Calculated properties

Co₄GaSc₅ (space group P4/mmm), uniaxial strain ∥ [100]: +0.8%
functional: SevenNet-l3i5 (machine-learned potential)
strain energy Es: 0.311 meV/atom
tension-positive uniaxial stress: 0.761 GPa

ZrRuMnAl (space group F-43m), -1.6% uniaxial strain along [001]
functional: PET-OMat-S (machine-learned potential)
strain energy Es: 1.910 meV/atom
tension-positive uniaxial stress: -2.490 GPa

CoGe₃Pd₂Ti₃ (space group Amm2), (001) plane strained biaxially by +0.5%
functional: PET-OMat-S (machine-learned potential)
strain energy Es: 0.519 meV/atom
avg. in-plane stress (+ = tension): 1.111 GPa

chalcopyrite AgInSe2 (space group I-42d), +2.4% uniaxial strain along [001]
functional: DFT (PBEsol)
strain energy Es: 1.169 meV/atom
tension-positive uniaxial stress: 0.605 GPa

MgAu2Ga (space group P63/mmc), +1.5% biaxial strain in the (11-20) plane, other dimensions held
functional: PET-OMat-S (machine-learned potential)
strain energy Es: 4.961 meV/atom
avg. in-plane stress (+ = tension): 2.722 GPa

Al₄CdSb₄Se (space group R3m), uniaxial strain ∥ [11-20]: -1.2%
functional: PET-MAD-S 1.6+D3(BJ) (machine-learned potential)
strain energy Es: 0.828 meV/atom
tension-positive uniaxial stress: -0.787 GPa

BaPd₂Sb₂ (space group I4/mmm), uniaxial strain ∥ [100]: +2.4%
functional: PET-MAD-S 1.6 (machine-learned potential)
strain energy Es: 3.988 meV/atom
tension-positive uniaxial stress: 2.079 GPa

Bi2O2Se (space group I4/mmm), +1.5% uniaxial strain along [100]
functional: DFT (PBEsol)
strain energy Es: 1.504 meV/atom
tension-positive uniaxial stress: 1.803 GPa